{"compound": "Nb2W2Se7Te", "space_group": "Cm, no. 8", "system": "(100) in-plane biaxial strain of +3%", "method": "PBE+D3(BJ)", "longest distance from Te to its first shell of neighbours [Å]": 2.806, "strain normal to the (100) plane [%]": -0.866}